ZrReSi [P-62m], (20-21) surface by r2SCAN -> surface energy 2.74 J/m2
Ba24Ir(BO3)8P7(10-11) [P-3m1] by r2SCAN -> surface energy 0.67 J/m2
Er2Pt9Ga3(021) [C2/c] by r2SCAN -> surface energy 1.67 J/m2
Mo3N4 [R-3m], (0001) surface by r²SCAN+rVV10 -> surface energy 1.98 J/m2
Cs4AsF3 [Cmcm], (101) surface by r²SCAN+rVV10 -> surface energy 0.17 J/m2
LaNiZn(101) [Pnma], treated as non-magnetic by r2SCAN -> surface energy 0.98 J/m2
Mg5Ag4Ga2(100) [Pbam] by r2SCAN -> surface energy 0.84 J/m2
TiTaN2(20-21) [P6_3/mmc] by r2SCAN -> surface energy 2.16 J/m2
Li3Ta8Ir8Ga3Sn5(10-11) [R3m] by r2SCAN (remark: may be polar) -> surface energy 1.96 J/m2
CaPd2As2(032) [Pccn] by r2SCAN -> surface energy 0.64 J/m2
Hf5BN4(110) [I4/m] by r2SCAN -> surface energy 2.14 J/m2
ordered SnSe0.5S0.5(0001) [R3m] by r²SCAN+rVV10 -> surface energy 0.14 J/m2
Ba3NiZn2(041) [Cmcm], treated as non-magnetic by r2SCAN -> surface energy 0.32 J/m2
ordered In0.5Ga0.25Al0.25Sb(101) [I-4] by r2SCAN -> surface energy 0.64 J/m2
Ti2FeCo3Ge2(111) [Pn-3m] by r2SCAN -> surface energy 2.34 J/m2
Ra2RhH6(551) [Fm-3m] by r2SCAN -> surface energy 0.52 J/m2